formula  case  functional  remark  shortest bond length Pt-C [Å]  longest bond length Pt-C [Å]  height above the adsorbate-free surface's top heavy atom [Å]
Al<sub>2</sub>O<sub>3</sub> (amorphous, 7.2 surface F per nm²)  Pt atom (bonded to 8 C) of intact adsorbed Pt(MeCp)Me3, at a coverage of 0.90/nm²  r2SCAN+rVV10  one small patch, and a learned potential made the glass; the surface is metastable, as it has a lower form  2.04  2.41  2.7